Compound & Space group & Case & Theory & Result \\
\hline
GaSb & F4̄3m & (110) equi-biaxial tensile straining with free Poisson relaxation perpendicular to the plane & DFT-r2SCAN & in-plane Cauchy stress (σ1 + σ2)/2 under 12% biaxial strain 8.49 GPa; in-plane Cauchy stress (σ1 + σ2)/2 under 14% biaxial strain 8.91 GPa; in-plane Cauchy stress (σ1 + σ2)/2 under 16% biaxial strain 9.12 GPa; in-plane Cauchy stress (σ1 + σ2)/2 under 18% biaxial strain 9.08 GPa \\
TaAl₃ & I4/mmm & D0₂₂ structure, equibiaxial tensile loading of the (001) plane, plane normal stress-free & RPBE & in-plane Cauchy stress (σ1 + σ2)/2 under 12% biaxial strain 19.5 GPa; in-plane Cauchy stress (σ1 + σ2)/2 under 14% biaxial strain 20.0 GPa; in-plane Cauchy stress (σ1 + σ2)/2 under 15% biaxial strain 19.6 GPa; in-plane Cauchy stress (σ1 + σ2)/2 under 16% biaxial strain 18.6 GPa \\
Al3Sc & Pm-3m & L12 structure, in biaxial tension in (100), equal strains in the plane, free along its normal & DFT-r2SCAN & in-plane Cauchy stress (σ1 + σ2)/2 under 0.8% biaxial strain 1.77 GPa; in-plane Cauchy stress (σ1 + σ2)/2 under 2% biaxial strain 4.15 GPa; in-plane Cauchy stress (σ1 + σ2)/2 under 4% biaxial strain 7.43 GPa; in-plane Cauchy stress (σ1 + σ2)/2 under 6% biaxial strain 9.88 GPa; in-plane Cauchy stress (σ1 + σ2)/2 under 8% biaxial strain 11.6 GPa \\